Task: estimate the GGA-PBEsol result for polar orthorhombic (Pca21) Hf0.5Zr0.5O2 with Sc on 12.5% of the cation sites and W on 6.25% of the cation sites (stress-free, one quasi-random Hf13Zr13Sc4W2O64 cell, uniform polarization reversal with oxygen crossing the cation planes, through Pbcm) (remark: not checked against measurements).
Answer: barrier height for polarization switching 161.1 meV per formula unit, energy difference between the reversed and initial states at fixed dopant positions 0.3 meV per formula unit and P$_{s}$ along c (ΔP/2) 70.6 μC/cm²

Q: What does r2SCAN+rVV10 give for the reaction La-O-H* + SiH(NMe2)3 → La-O-SiH(NMe2)2* + HNMe2 (next cycle's ligand exchange; following O-H* + LaCp3 → O-La(C5H5)2* + CpH and then O-La(C5H5)2* + H2O → O-La(C5H5)(OH)* + CpH and then O-La(C5H5)(OH)* + H2O → O-La(OH)2* + CpH; the grafted La is bonded to two O and two OH of the surface) on (101)-oriented alpha-cristobalite SiO$_{2}$ with a silanol number of 4.9 OH/nm2 (all single silanols) (simulation box cross-sectional area: 1.63 nm2) (remark: not checked against measurements; the by-product is still bonded; the reference surface relaxed to a lower form; the starting fragment isn't quite the equation's)?
A: The energy of the adsorbed products relative to the separated reactants, prior to desorption is -1.60 eV and the desorption energy E$_{des}$ of the gaseous product is 0.67 eV.

Task: estimate the r2SCAN+rVV10 result for the band of the Ga-O stretch of O bonded to Ga and Mo (mixed with the Mo-O stretch of O bonded to Ga and Mo; one mode per cell) at the reacting site before the step O-H* + O-MoO2Cl* → (O)2MoO2* + HCl (earlier: MoO2Cl2 binds at O-H and loses Cl as HCl) on amorphous InGaZnO$_{4}$ with 6.9 OH/nm² (computational cell 1.2 nm² in area) (remark: one small patch, and a learned potential made the glass; less sure, as it couples to atoms that were held).
Answer: assigned motion's contribution to the vibrational band 65 %

Q: What does HISS give for Mg on Ga's site near the interface of Al2O3 on Al0.25Ga0.75N(0001) (3.5 Å into the Al0.25Ga0.75N from interface 1, the Ga face, (0001), of Al0.25Ga0.75N against Al2O3) (remark: one site in one model; the same calculation in HSE06 missed its lab check)?
A: The ε(0/-1) − E$_{VBM}$, Al$_{0.25}$Ga$_{0.75}$N is 0.96 eV.

Q: What does ωB97M-V//ωB97X-D3(BJ) give for the gas-phase reaction RuCp2 + Si(OCH3)(OSiH3)3 → Ru(CH3O)Cp + Si(OSiH3)3(cyclo[CHCHCHCHCH]) (second reactant: a molecular model of a methoxy group; surface modeled: silica) (remark: not checked against measurements)?
A: The enthalpy of reaction at 298 K is 343.7 kJ/mol, the Gibbs free energy of reaction at 100 °C and 1 bar is 330.8 kJ/mol, the Gibbs free energy of reaction at 200 °C and 1 bar is 327.2 kJ/mol, the Gibbs free energy of reaction at 300 °C and 1 bar is 323.6 kJ/mol and the Gibbs free energy of reaction at 400 °C and 1 bar is 320.0 kJ/mol.

Q: What does LAK with a full core hole on r2SCAN geometries give for an O atom (neighbours Ga at 1.93 Å (which has 3 O), In at 2.06 Å (5 O), In at 2.08 Å (4 O); 2.99 Å from the defect) at an O vacancy (charge 0; the missing O was bonded to 1 In, 1 Ga and 1 Zn; nearest metals Ga at 1.7 Å, Zn at 1.8 Å, Zn at 2.6 Å, In at 2.9 Å and Ga at 3.7 Å) in amorphous In-Ga-Zn-O (In:Ga:Zn = 2:1:2) (remark: such values missed their lab check; a learned potential made the glass)?
A: The chemical shift of the O K absorption edge onset vs. the same atom with the defect absent is -0.91 eV and the ΔE$_{centroid}$ (O K-edge XAS, relative to the same atom without the defect) is 0.02 eV.

Q: What does rev-vdW-DF2 give for the reaction CH3CH2I* → C2H5* + I* on Ru(0001) precovered with 0.6 cymene per nm² (1.59 nm² cell, cymene: p-cymene)?
A: The C-I bond length in the transition state (breaking bond) is 2.63 angstrom, the transition-state imaginary-mode wavenumber with immobile slab atoms, sign dropped is 275 cm⁻¹, the q$_{ads}$(TS), net Bader charge is -0.13 e and the zero-point energy correction to the forward activation energy is -0.09 eV.

Task: estimate the r2SCAN on r2SCAN+rVV10 geometries result for an N atom (in C2H6N; bonded to 2 C, and to 2 Pt of the surface) of the adsorbed product of the step SiMe3* → SiMe2* + Me* (earlier: SiMe3(NMe2) dissociates at its bond to NMe2) on clean Pt(111) surface (adsorbate coverage of 0.94 per nm²) (remark: the program warned about the relaxation's electronic state; the product may have lower forms).
Answer: ground-state q$_{Bader}$(N) -0.95 e, Q$_{Bader}$ of N (final state, incl. core-hole charge) -1.07 e and Bader electron gain ΔN of the adsorbate in response to core ionization (overestimates the transferred charge) 0.83

Q: What does HSE give for a fluorine–aluminum defect pair (F$_{\mathrm{O}}$–Al$_{\mathrm{Hf}}$) in ordered Hf$_{0.5}$Zr$_{0.5}$O$_{2}$ (space group Pc, #7) (polar orthorhombic phase, Hf and Zr in alternate (001) planes, charge -1, spin 1/2, on the O site with 2 Hf and 1 Zr at a mean 2.11 Å, about C1 symmetry, nucleus: Al with 5 O at 1.89 to 2.00 Å and 1 F at 1.93 Å, part of the defect, 4.05 Å from the atom with the most spin) (remark: the isotropic part lacks core polarization)?
A: The smallest-magnitude principal component of A(²⁷Al) is 0.59 MHz, the principal ²⁷Al hyperfine coupling of second-largest magnitude is 0.69 MHz and the largest-magnitude principal component of A(²⁷Al) is 1.33 MHz.

Task: estimate the ωB97M-V//r2SCAN+rVV10 result for the reaction GaCl3* + CO(g) → GaCl3(CO)* at a top Ga atom (originally bonded to 3 O) on bare β-Ga2O3(010) (1.37 nm² cell) (remark: not checked against measurements; a state may be metastable; the surface is metastable, as it has a lower form).
Answer: ΔE$_{rxn}$ for the ligand-uptake step 0.23 eV

Q: What does r²SCAN give for Al substituting for Cu at the Σ5 (210)[001] symmetric tilt grain boundary in fcc Cu (one Al atom per 0.14 nm² of boundary, pulled along its normal at 0 K with the lateral lattice held, 30-site bicrystal 3.6 Å across at its narrowest with boundaries 12 Å apart, strain counted from the clean bicrystal's length) (remark: not fully relaxed)?
A: The largest inscribed sphere radius at 24% strain, with atoms treated as points is 2.5 angstrom and the maximum relative lateral slip of neighbor atoms at 24% strain is 1.5 angstrom.

Task: estimate the ωB97X-D3(BJ) result for the transition state of the gas-phase silylation MoH2(EtCp)2 + SiH4 → MoH2(EtCp)(SiH3) + EtCpH (singlet path; EtCpH: 1-ethylcyclopentadiene).
Answer: incipient H–C bond distance 1.61 angstrom and Mayer bond order of the forming H-C bond 0.29

Q: What does rev-vdW-DF2 give for an ordered monolayer of the phosphonic acid C11H25O4P (R-PO(OH)2 → RPO3H* + ½ H2, R = 11-hydroxyundecyl) on bare Ta(110) surface (grafting density 5.21 molecules/nm², 2 per simulation cell) (remark: this kind of calculation missed its lab check)?
A: The SAM thickness (uncoated surface's top atom to molecules' top atom, H atoms excluded) is 17.3 angstrom.

Q: What does HISS give for interstitial O in amorphous Ga-Zn oxide (Ga:Zn = 1:5) (at a site where it rests at charge 0 as a peroxide ion, with O bonded to Zn at 1.93 Å, Zn at 2.08 Å, and O bonded to Zn at 1.94 Å, Zn at 1.98 Å) (remark: a learned potential made the glass; not checked against measurements, and a related check on crystals missed; a single hole may be bound too weakly; one site in one model; includes a lasting rearrangement of the glass; a lower form of another sort isn't counted)?
A: The (1-/2-) defect level above the top of the valence band is 0.81 eV.

Q: What does PBE0-D3(BJ) on r2SCAN+rVV10 geometries give for the reaction La-O + HCl → La-Cl + H-O of one molecule with one La-O bond in La$_{2}$Si$_{2}$O$_{7}$ with an amorphous structure (search over bonds of this kind, lowest result) (remark: the same calculation in r2SCAN+rVV10 missed its lab check on reaction energies; a learned potential made the glass; the search is unsure in glasses with a metal; the attacked bond doesn't fully break)?
A: The ΔE$_{r}$ with respect to the isolated gas molecule and the empty glass host (exothermic if < 0) is -1.93 eV.

Task: estimate the r2SCAN+rVV10 result for the etch step (*GeF)(*Si)2SiF + F2(g) → (*GeF)(*Si)SiF2 + *SiF (F2 breaking the Si-Si back bond) on (2×1)-reconstructed Si$_{0.5}$Ge$_{0.5}$(100) surface with each dimer atom terminated by one fluorine atom (silicon atom with starting bonds of 1.59 Å to fluorine, 2.35 and 2.35 Å to silicon and 2.47 Å to germanium, losing the 2.35 Å bond, 1.22 nm² simulation cell) (remark: its k-points omit Γ, so the gap may be too wide; one random arrangement of the alloy).
Answer: slab HOMO energy vs. vacuum before the reaction step -7.05 eV, slab LUMO energy vs. vacuum before the reaction step -5.64 eV, highest occupied energy level of the slab relative to vacuum after the reaction step and removal of any gaseous product -7.10 eV and lowest unoccupied eigenvalue of the reacted slab, referenced to the vacuum level, with no gas-phase products present -5.47 eV

Q: What does rev-vdW-DF2//r2SCAN+rVV10 give for the reaction O-H* + NiCp2 → O-Ni(C5H5)* + CpH (first ligand exchange) on hydroxyl-terminated α-Al$_{2}$O$_{3}$(0001), 15.3 bridging OH per nm² (slab model with a 1.37 nm² lateral cell) (remark: not checked against measurements)?
A: The adsorption energy of the reactant before it reacts (negative values mean binding) is -0.64 eV, the ΔE$_{rxn}$ from the separated reactants to the separated products is 1.39 eV, the reaction energy ΔE, separated reactants → separated products, at the most favorable site found is 0.47 eV, the ΔE$_{rxn}$ from the separated reactants to the adsorbed products, prior to desorption is 0.75 eV and the E$_{des}$ of the gaseous product is 0.64 eV.

Q: What does r2SCAN+rVV10 give for defect-free freestanding graphene with one Si atom on it (remark: r2SCAN+rVV10 missed the one such barrier measured; bonds of the sheet break open)?
A: The relative energy ΔE at the permeation TS (vs. free atom) is 6.02 eV.

Q: What does LAK on r2SCAN geometries give for an O vacancy holding one H (charge 0; as H on metal; the missing O was bonded to 1 In and 2 Ga; nearest metals Ga at 1.7 Å, Ga at 1.9 Å, Ga at 3.0 Å, Ga at 3.2 Å and In at 3.3 Å) in amorphous In-Ga-O with In:Ga = 1:2 (remark: not checked against measurements; a learned potential made the glass; it may ionize in a larger cell; this form is never the stable one in HSE06)?
A: The standard deviation σ of the entire In, Ga and H hyperfine pattern in ESR is 270.9 mT, the residual In, Ga and H hyperfine-induced ESR width without the dominant nucleus (SD of the full spectrum about its centre) is 49.3 mT and the unpaired-spin participation ratio relative to the cell size (about 180 atoms) is 0.051.

Task: estimate the r²SCAN result for TaC (space group Fm$\bar{3}$m, #225) (tensile loading in the [111] direction, uniaxial stress state) (remark: not checked against measurements; in r2SCAN an instability sets in before the peak).
Answer: engineering tensile strain at peak stress 30 %

Q: What does optB88-vdW//rev-vdW-DF2 give for Co(CH$_{2}$CHCH$_{2}$)(CO)$_{3}$* dissociation to Co(CH$_{2}$CHCH)(CO)$_{3}$* + H* at the (0001) surface of cobalt (remark: the same calculation in rev-vdW-DF2 missed its lab check; it probably has a faster way to split)?
A: The TS energy vs. gas-phase reactant is -1.90 eV.

Task: estimate the PBEsol on HSE06 geometries result for a zirconium–silicon defect pair (Zr$_{\mathrm{Al}}$–Si$_{\mathrm{Al}}$) in wurtzite AlN (charge state +1, total spin 1/2, approximate point group C1).
Answer: total net spin on aluminum atoms 0.20 electrons, total net spin on nitrogen atoms 0.25 electrons, total net spin on silicon atoms 0.01 electrons and total net spin on zirconium atoms 0.54 electrons

Task: estimate the r2SCAN+rVV10 result for the band of the bend of SiH bonded to three Si (8 modes per cell) at the reacting site after the step Si-H* + SiMe3(NMe2) → Si-SiMe3* + HNMe2 on H-terminated Si(111) (one H per surface Si atom) (computational cell 1.2 nm² in area) (remark: the product may have lower forms).
Answer: min. harmonic freq. in the band 619 cm⁻¹ and harmonic wave number of the uppermost mode in the band 661 cm⁻¹

Task: estimate the RPBE on r2SCAN geometries result for the recoil ejection of Ge from the surface of Ge(111), with one H on each top Ge atom (kick along the outward normal to the Ge atom, which has 4 Ge-Ge bonds to the surface and lies 2.34 Å below the highest atom, 1.25 nm² cell at 0 K) (remark: the same calculation in r2SCAN missed its lab check on differences between elements' cohesive energies).
Answer: single-point removal energy of neutral Ge with no geometry optimization 6.48 eV

Task: estimate the r²SCAN result for a hydrogen–zirconium defect pair (H$_{\mathrm{i}}$–Zr$_{\mathrm{La}}$) in hexagonal La$_{2}$O$_{3}$ (defect charge of -2).
Answer: Bader effective charge of an individual O atom at a distance of 0.4 Å from the defect center -1.38 e, Bader effective charge of an individual La atom at a distance of 2.2 Å from the defect center 2.05 e, Bader effective charge of an individual La atom at a distance of 2.4 Å from the defect center 2.07 e, Bader effective charge of an individual La atom at a distance of 2.5 Å from the defect center 2.07 e, Bader effective charge of an individual O atom at a distance of 2.5 Å from the defect center -1.38 e and average net Bader charge of 2 oxygen atoms at a distance of 2.9 Å from the defect centre -1.36 e

Q: What does HSE06 on r2SCAN geometries give for an In atom (neighbours O at 2.08, 2.09, 2.17, 2.26, 2.28 and 2.28 Å; nearest metal Zn at 3.01 Å; 2.67 Å from the defect) at interstitial H (charge +1; as a hydroxyl; nearest metals Zn at 2.4 Å, Zn at 2.5 Å, In at 2.6 Å, In at 2.7 Å and In at 2.7 Å) in amorphous In-Zn-O with In:Zn = 1:3 (remark: such values missed their lab check, which had only other elements; a learned potential made the glass)?
A: The indium-115 quadrupolar coupling C_Q is -239 MHz and the asymmetry parameter η of the electric field gradient tensor is 0.29.

Q: What does optB88-vdW//rev-vdW-DF2 give for CH$_{2}$ on Mo(110) with 1.8 preadsorbed CH$_{2}$CHCHCH$_{2}$ per nm² (slab area 1.12 × 10⁻¹⁴ cm² per cell) (remark: the same calculation in rev-vdW-DF2 missed its lab check on clean surfaces; the layer has a lower arrangement that the search missed)?
A: The formation energy ΔE$_{f}$ with respect to gaseous CH$_{4}$ and H$_{2}$ is 0.30 eV and the adsorption energy relative to that on the clean surface (positive = destabilized) is 0.00 eV.

Q: What does binary-encounter-Bethe (BEB) theory on G0W0 levels//ωB97X-D3(BJ) give for gaseous Mo(NtBu)2H2 (name: bis(tert-butylimido)dihydridomolybdenum) (remark: not checked against measurements)?
A: The total ionisation cross section σ$_{ion}$ for 10 eV electrons is 0.233 Å², the total ionisation cross section σ$_{ion}$ for 12 eV electrons is 1.33 Å², the total ionisation cross section σ$_{ion}$ for 15 eV electrons is 4.94 Å², the total ionisation cross section σ$_{ion}$ for 20 eV electrons is 12.8 Å², the total ionisation cross section σ$_{ion}$ for 30 eV electrons is 23.6 Å² and the total ionisation cross section σ$_{ion}$ for 50 eV electrons is 32.2 Å².

Task: estimate the ωB97M-V/SMD//B3LYP-D4 result for aq. HO$_{2}$⁻ oxidation of SiH$_{2}$(OH)-SnH$_{3}$ (Si-Sn bond, cluster model for SiGeSn) (3 extra explicit H2O, [etchant] = 1 M, multistep oxidation pathway) (remark: this method missed its lab check).
Answer: ΔE$_{el}$(separated reactants → intermediate adduct) -70.0 kJ/mol and electronic energy of the second transition state relative to the separated reactants, Sn-O forms, Si-Sn breaks, O-O breaks and H transfer -49.5 kJ/mol

Q: What does RPBE//r2SCAN+rVV10 give for the etch step CF4(g) → CF3 (on 1 O and 1 Ti) + F (on 1 Ti), with the surface's Ti-O parted (CF4 breaking its C-F bond) on clean anatase TiO$_{2}$(001) (periodic surface cell, 1.28 nm² in area) (remark: not checked against measurements; a higher saddle may lie on the way; the saddle covers only a later part of the step; the saddle covers only part of the step; the surface is metastable, as it has a lower form)?
A: The E$_{a}$,rev is 3.68 eV.

Task: estimate the GGA-PBEsol result for the band of the bend of IrH bonded to 9 Ir (the higher in wavenumber of 2 such; one mode per cell) at the reacting site before the step Me* + H* → CH4 (earlier: CH4 dissociates at a bond to H) on clean Ir(111) surface (computational cell 1.0 nm² in area) (remark: not checked against measurements).
Answer: I$_{IR}$ per cell (E ⊥ surface) 0.1 km/mol

Task: estimate the rev-vdW-DF2 result for the reaction MoH2(cyclo[CCHCHCHCH])(Cp)* → MoH2(Cp)* + cyclo[CCHCHCHCH]* on Mo/N-terminated β-Mo2N(001) (remark: this method puts whole depositions too far uphill; an adsorbate's ring lies on the surface, and has nearly left its metal).
Answer: ΔE of reaction with adsorbates at infinite separation -0.32 eV